Simulation summary

When the Ga_Al–Li_Al pair in wurtzite AlN (charge +1, spin 3/2, about Cs symmetry, nucleus: N with 3 Al at 1.87 Å and 1 Li at 2.01 Å, 3.28 Å from the atom with the most spin) is calculated with PBEsol on HSE06 geometries, the isotropic ¹⁴N hyperfine coupling a is 3.73 MHz, the axial ¹⁴N hyperfine coupling b (A∥ = a + 2b) is 3.91 MHz, the quadrupole coupling eQVzz/h of ¹⁴N is 1.62 MHz and the net spin on the atom (in its Voronoi cell) is 0.309 electrons.